Task: estimate the transition-state theory on HSE06-D3(BJ)//r2SCAN+rVV10 result for the reaction O-H* + TiCl4 → O-TiCl3* + HCl at a full inhibitor layer of aniline (bound by aniline + OH* → C6H6N* + H2O; 2.7 per nm²), less one molecule per cell, on a-TiO₂ slab with 4.1 surface OH per nm² (1.46 nm² surface unit cell, gas-phase pressure of 10 Pa) (remark: not checked against measurements; one patch of a glass that a learned potential made; with estimated vibrations).
Answer: log10 of the net rate per site in s⁻¹ at 150 °C, ignoring competing reactions -0.4, log10 of the net rate per site in s⁻¹ at 250 °C, ignoring competing reactions 2.1 and log10 of the net rate per site in s⁻¹ at 350 °C, ignoring competing reactions 3.7

Q: What does transition-state theory on ωB97M-V//r2SCAN+rVV10 give for the reaction O-H* + Hf(OtBu)4 → O-Hf(OtBu)3* + tBuOH (Hf(OtBu)4 = tetrakis(tert-butoxo)hafnium) at a full inhibitor layer of butanethiol (bound by BuSH + OH* → C4H9S* + H2O; 3.3 per nm²), less one molecule per cell, on a-HfO₂ slab with 6.7 surface OH per nm² (1.19 nm² surface unit cell, gas-phase pressure of 10 Pa) (remark: not checked against measurements; an unconfirmed saddle; crowded by its periodic images; one patch of a glass that a learned potential made; the separated products may be too high; with estimated vibrations)?
A: The log10 of the net rate per site in s⁻¹ at 150 °C, ignoring competing reactions is 4.1, the log10 of the net rate per site in s⁻¹ at 250 °C, ignoring competing reactions is 3.0 and the log10 of the net rate per site in s⁻¹ at 350 °C, ignoring competing reactions is 1.5.

Task: estimate the transition-state theory on HSE06-D3(BJ)//r2SCAN+rVV10 result for the reaction [C6H5N]H* + Mo(NMe2)4 → [C6H5N]Mo(NMe2)3* + HNMe2 (Mo(NMe2)4 = tetrakis(dimethylamido)molybdenum) at a full inhibitor layer of aniline (bound by aniline + OH* → C6H6N* + H2O; 4.5 per nm²), less one molecule per cell, on a-Al₂O₃ slab with 7.2 surface OH per nm² (1.11 nm² surface unit cell, gas-phase pressure of 10 Pa) (remark: not checked against measurements; an unconfirmed saddle; its electronic state is in doubt; one patch of a glass that a learned potential made; the separated products may be too high; the slab has a lower form; with estimated vibrations).
Answer: log10 of the net rate per site in s⁻¹ at 150 °C, ignoring competing reactions -27.9, log10 of the net rate per site in s⁻¹ at 250 °C, ignoring competing reactions -23.6 and log10 of the net rate per site in s⁻¹ at 350 °C, ignoring competing reactions -20.7

Task: estimate the transition-state theory on rev-vdW-DF2//r2SCAN+rVV10 result for the reaction MoOF4 → MoF4* + O* at a full inhibitor layer of butanethiol (bound by BuSH → C4H9* + S* + ½ H2; 2.7 per nm²) on bare tungsten(110) (1.48 nm² surface unit cell, gas-phase pressure of 10 Pa) (remark: not checked against measurements; an unconfirmed saddle; the inhibitors move aside, over an unknown barrier; the product can fall back, so it assumes a further step that takes 1 s; with estimated vibrations).
Answer: log10 of the net rate per site in s⁻¹ at 250 °C, ignoring competing reactions -2.3, log10 of the net rate per site in s⁻¹ at 400 °C, ignoring competing reactions -1.6 and log10 of the net rate per site in s⁻¹ at 550 °C, ignoring competing reactions -1.6

Q: What does transition-state theory on r2SCAN+rVV10 give for the reaction Mo(C6H6)2 → C12H11Mo* + H* (by C-H scission, on the surface's metal atoms) at a full inhibitor layer of butanethiol (bound by BuSH → C4H9S* + ½ H2; 5.6 per nm²), less one molecule per cell, on bare (100) face of TiN (1.78 nm² surface unit cell, gas-phase pressure of 10 Pa) (remark: not checked against measurements; a spectator ligand has slipped on or left its metal; a structure isn't fully relaxed; assumes that the H is carried off; no saddle was found; other bonds change too; the inhibitors move aside, over an unknown barrier; the products lie above the transition state; the reference layer relaxed to a lower form; with estimated vibrations)?
A: The log10 of the net rate per site in s⁻¹ at 150 °C, ignoring competing reactions is -34.5, the log10 of the net rate per site in s⁻¹ at 250 °C, ignoring competing reactions is -27.9 and the log10 of the net rate per site in s⁻¹ at 350 °C, ignoring competing reactions is -23.4.

Task: estimate the transition-state theory on rev-vdW-DF2//r2SCAN+rVV10 result for the reaction MoO2Cl2 → MoO2Cl* + Cl* at a full inhibitor layer of trimethylamine (bound by NMe3 → C3H8N* + ½ H2; 3.3 per nm²) on bare molybdenum(110) (1.54 nm² surface unit cell, gas-phase pressure of 10 Pa) (remark: not checked against measurements; the product can fall back, so it assumes a further step that takes 1 s; with estimated vibrations).
Answer: log10 of the net rate per site in s⁻¹ at 250 °C, ignoring competing reactions -4.8, log10 of the net rate per site in s⁻¹ at 400 °C, ignoring competing reactions -3.8 and log10 of the net rate per site in s⁻¹ at 550 °C, ignoring competing reactions -3.1

Task: estimate the transition-state theory on optB88-vdW//r2SCAN+rVV10 result for the reaction [C4H7O2]* + Ru(tmm)(CO)3 → [C4H7O2]Ru(tmm)(CO)2* + CO (Ru(tmm)(CO)3 = tricarbonyl(trimethylenemethane)ruthenium) at a full inhibitor layer of butanoic acid (bound by nPrCOOH + NH2* → C4H7O2* + NH3; 4.3 per nm²), less one molecule per cell, on amorphous Si₃N₄ with surface densities of 4.3 NH₂ and 4.3 NH per nm² (1.16 nm² surface unit cell, gas-phase pressure of 10 Pa) (remark: not checked against measurements; an unconfirmed saddle; its edge-sharing tetrahedra may be unusually reactive; one patch of a glass that a learned potential made; the slab has a lower form; with estimated vibrations).
Answer: log10 of the net rate per site in s⁻¹ at 150 °C, ignoring competing reactions -16.3, log10 of the net rate per site in s⁻¹ at 250 °C, ignoring competing reactions -13.2 and log10 of the net rate per site in s⁻¹ at 350 °C, ignoring competing reactions -11.1

Q: What does transition-state theory on HSE06-D3(BJ)//r2SCAN+rVV10 give for the reaction Si-H* + BuSH → Si-SBu* + H2 (BuSH = butanethiol) on 4H-SiC(0001), with one H on each top Si atom (0.98 nm² cell, gas at 10 Pa) (remark: r2SCAN+rVV10 missed its lab check on sticking probabilities; on the hexagonally stacked one of this polytype's two terraces)?
A: The log10 of the net rate per site in s⁻¹ at 150 °C, ignoring competing reactions is -20.4, the log10 of the net rate per site in s⁻¹ at 250 °C, ignoring competing reactions is -16.6, the log10 of the net rate per site in s⁻¹ at 350 °C, ignoring competing reactions is -14.0 and the log10 of the net rate per site in s⁻¹ at 450 °C, ignoring competing reactions is -12.1.

Task: estimate the transition-state theory on optB88-vdW//r2SCAN+rVV10 result for the reaction Ru(tmm)(CO)3 → Ru(tmm)(CO)2* + CO* (Ru(tmm)(CO)3 = tricarbonyl(trimethylenemethane)ruthenium) at a full inhibitor layer of methanethiol (bound by MeSH → CH3S* + ½ H2; 6.3 per nm²) on bare ruthenium(0001) (1.57 nm² surface unit cell, gas-phase pressure of 10 Pa) (remark: not checked against measurements; a spectator ligand has slipped on or left its metal; from a constrained structure, not a true saddle; the inhibitors move aside, over an unknown barrier; the product can fall back, so it assumes a further step that takes 1 s; the top may be a constrained point on the way into the layer; with estimated vibrations).
Answer: log10 of the net rate per site in s⁻¹ at 150 °C, ignoring competing reactions -20.3, log10 of the net rate per site in s⁻¹ at 250 °C, ignoring competing reactions -18.7 and log10 of the net rate per site in s⁻¹ at 350 °C, ignoring competing reactions -17.9

Q: What does transition-state theory on optB88-vdW//r2SCAN+rVV10 give for the reaction O-[C4H12NSi]* + Ru(acac)3 → O-Ru(acac)2* + [C4H12NSi]acac (Ru(acac)3 = tris(acetylacetonato)ruthenium) at a full inhibitor layer of bis(dimethylamino)dimethylsilane (bound by SiMe2(NMe2)2 + H* → SiC4H12N* + C2H7N; 2.1 per nm²) on a-SiO₂ slab with 4.1 surface OH per nm² (1.45 nm² surface unit cell, gas-phase pressure of 10 Pa) (remark: not checked against measurements; a higher saddle may lie on the way; crowded by its periodic images; one patch of a glass that a learned potential made; the slab has a lower form; with estimated vibrations)?
A: The log10 of the net rate per site in s⁻¹ at 150 °C, ignoring competing reactions is -36.0, the log10 of the net rate per site in s⁻¹ at 250 °C, ignoring competing reactions is -30.1 and the log10 of the net rate per site in s⁻¹ at 350 °C, ignoring competing reactions is -26.0.

Task: estimate the transition-state theory on HSE06-D3(BJ)//r2SCAN+rVV10 result for the reaction Mo(C6H6)2 → Mo(C6H6)* + C6H6 on amorphous WO₃ surface bearing 4.1 OH groups per square nanometer, a model of the native oxide on W metal (1.46 nm² surface unit cell, gas-phase pressure of 10 Pa) (remark: r2SCAN+rVV10 missed its lab check on sticking probabilities; a lower path may exist; a structure isn't fully relaxed; an electron probably moves on adsorption; an upper limit; from a constrained structure, not a true saddle; its electronic state is in doubt; may be too low, as electrons probably enter the slab's coarsely sampled conduction band; one patch of a glass that a learned potential made; the adsorbed molecule is an ion; with estimated vibrations).
Answer: log10 of the net rate per site in s⁻¹ at 150 °C, ignoring competing reactions -4.6, log10 of the net rate per site in s⁻¹ at 250 °C, ignoring competing reactions -1.8, log10 of the net rate per site in s⁻¹ at 350 °C, ignoring competing reactions -1.3 and log10 of the net rate per site in s⁻¹ at 450 °C, ignoring competing reactions -1.1

Task: estimate the transition-state theory on rev-vdW-DF2//r2SCAN+rVV10 result for the reaction EtOH → C2H5O* + H* (by C-H scission; EtOH = ethanol) on bare copper(111) (0.88 nm² surface unit cell, gas-phase pressure of 10 Pa) (remark: this method missed its lab check on sticking probabilities; assumes that the H is carried off; with estimated vibrations).
Answer: log10 of the net rate per site in s⁻¹ at 150 °C, ignoring competing reactions -7.9, log10 of the net rate per site in s⁻¹ at 250 °C, ignoring competing reactions -6.2, log10 of the net rate per site in s⁻¹ at 350 °C, ignoring competing reactions -5.0 and log10 of the net rate per site in s⁻¹ at 450 °C, ignoring competing reactions -4.1

Task: estimate the transition-state theory on optB88-vdW//r2SCAN+rVV10 result for the reaction [C6H6N]* + HfCl4 → Cl* + [C6H6N]HfCl3 at a full inhibitor layer of aniline (bound by aniline + OH* → C6H6N* + H2O; 3.8 per nm²) on disordered RuO2 layer on Ru(0001), with 3.8 OH per nm² (a model of ruthenium's native oxide) (1.57 nm² cell, gas at 10 Pa) (remark: not checked against measurements; from a constrained structure, not a true saddle; its electronic state is in doubt; one patch of a glass that a learned potential made; the products lie above the transition state; with estimated vibrations).
Answer: log10 of the net rate per site in s⁻¹ at 150 °C, ignoring competing reactions -7.3, log10 of the net rate per site in s⁻¹ at 250 °C, ignoring competing reactions -6.2 and log10 of the net rate per site in s⁻¹ at 350 °C, ignoring competing reactions -5.5

Task: estimate the transition-state theory on rev-vdW-DF2//r2SCAN+rVV10 result for the reaction Ta(NMe2)5 → Ta(NMe2)4* + NMe2* (with further changes of bonds; Ta(NMe2)5 = pentakis(dimethylamido)tantalum) on Cu2O(100) with 5.6 bridging OH per nm² (a model of copper's native oxide) (1.43 nm² cell, gas at 10 Pa) (remark: this method missed its lab check on sticking probabilities; other bonds change too; the product can fall back, so it assumes a further step that takes 1 s; the saddle may be that of another motion; with estimated vibrations).
Answer: log10 of the net rate per site in s⁻¹ at 150 °C, ignoring competing reactions -1.5, log10 of the net rate per site in s⁻¹ at 250 °C, ignoring competing reactions -2.1, log10 of the net rate per site in s⁻¹ at 350 °C, ignoring competing reactions -3.8 and log10 of the net rate per site in s⁻¹ at 450 °C, ignoring competing reactions -5.6

Task: estimate the transition-state theory on optB88-vdW//r2SCAN+rVV10 result for the reaction [C4H9S]* + Ru(tmm)(CO)3 → [C4H9S]Ru(tmm)(CO)2* + CO (Ru(tmm)(CO)3 = tricarbonyl(trimethylenemethane)ruthenium) at a full inhibitor layer of butanethiol (bound by BuSH + OH* → C4H9S* + H2O; 3.0 per nm²) on hydroxylated m-ZrO₂(1̄11) with 4.5 × 10¹⁴ bridging OH/cm² (1.33 nm² surface unit cell, gas-phase pressure of 10 Pa) (remark: not checked against measurements; an unconfirmed saddle; with estimated vibrations).
Answer: log10 of the net rate per site in s⁻¹ at 150 °C, ignoring competing reactions -9.9, log10 of the net rate per site in s⁻¹ at 250 °C, ignoring competing reactions -8.1 and log10 of the net rate per site in s⁻¹ at 350 °C, ignoring competing reactions -6.9

Q: What does transition-state theory on r2SCAN+rVV10 give for the reaction Si-H* + MoO2Cl2 → Si-MoO2Cl* + HCl on H–Si(110) (every top-layer Si singly H-terminated) (1.25 nm² surface unit cell, gas-phase pressure of 10 Pa) (remark: this method missed its lab check on sticking probabilities; a higher saddle may lie on the way; a spin crossing wasn't calculated; from a constrained structure, not a true saddle; the product isn't quite the equation's; with estimated vibrations)?
A: The log10 of the net rate per site in s⁻¹ at 150 °C, ignoring competing reactions is -7.7, the log10 of the net rate per site in s⁻¹ at 250 °C, ignoring competing reactions is -6.4, the log10 of the net rate per site in s⁻¹ at 350 °C, ignoring competing reactions is -5.4 and the log10 of the net rate per site in s⁻¹ at 450 °C, ignoring competing reactions is -4.7.